Calculated properties

Q: What does TPSSh give for Mg substituting for Zn (Mg_Zn) in chalcopyrite-type ZnSnSb₂ (1 out of 10)?
A: The calculated widest gap near the Fermi level is 0.519 eV and the calculated gap between filled and empty levels is 0.519 eV.
Experimentally, undoped ZnSnSb2 (chalcopyrite, I-42d) has a band gap of 0.4 eV (298 K).

Task: estimate the DFT-PBEsol result for Y₄Mn₃Re₃Ni₂Si₈ in #121.
Answer: volume 15.7 Å³/atom